First-principles data

[EAM (force field)] CoNiCu (P4mm): bulk modulus = 158 GPa
[SOGGA] NiFeZr5Hf (Fmm2) (remark: doubtful: it includes the strain energy of another functional's geometry): ΔE_mix vs. I4/mmm Hf6FeNi and I4/mmm Zr6FeNi = 9.229 meV/atom
[PET-OMat-S (machine-learned potential)] NbW2Si6 (I4/mmm), (110) surface, 6.8 Å film: surface energy γ = 1.98 J/m²
[DFT-PBEsol] MgH2OCl2 (Pnma), (001) surface, 11.3 Å film: surface energy γ = 0.86 J/m²
[DFT (r2SCAN)] AlAg (P21/m), (0 0 1) slab, thickness t = 6.6 Å (remark: doubtful): WF = 4.27 eV
[SevenNet-0 (machine-learned potential)] Ga5InPAs5 (P1): ΔEf = -0.33 eV/atom
[HSE06@PBE] rutile HfO2, (0 0 1) slab, thickness t = 4.8 Å: computed energy gap = 4.11 eV; vs observed: bulk HfO2 (phase not stated): band gap = 5.6 eV
[BEEF-vdW] Zn2CaRb2Se4 (C2/m) (remark: doubtful): hole conductivity effective mass (directional harmonic mean) = 0.868 m_0
[DFT-PBEsol] CoMn2Fe6 (R-3): atomic volume = 10.8 Å^3/atom
[hybrid DFT (HSE06)] Al2ZnPtCa (I4mm), (1 0 0) slab, thickness t = 12.4 Å: DOS near EF (about ±0.2 eV) = 0.456 states/eV per atom
[r2SCAN+D3(BJ)] CdBeSe2 (Pmc21), (0 1 0) slab, thickness t = 13.9 Å: electron affinity = 3.43 eV
[DFT (r2SCAN)] Hg2NaKBr6 (R-3), neutral mercury vacancy (V(Hg)), 40-atom cell, μi = μi(pure element): E_form = 3.34 eV
[DFT-PBEsol] Pd7Au6Sn3 (P4/mmm), neutral C interstitial, 32-atom cell: DOS near EF (about ±0.4 eV) = 0.360 states/eV per atom
[DFT-PBEsol] BaLaCuS3 (P21/m), (010) surface, 6.1 Å film: IP = 3.95 eV
[hybrid DFT (HSE06)] GaZn2CuY4 (R-3m), (11-20) slab, thickness t = 4.9 Å (remark: doubtful: it includes the strain energy of another functional's geometry): surface energy γ = 1.15 J/m²
[DFT (r2SCAN)] InAg4Sc5 (P4/mmm), (1 1 0) slab, thickness t = 7.2 Å: DOS near EF (about ±0.2 eV) = 1.002 states/eV per atom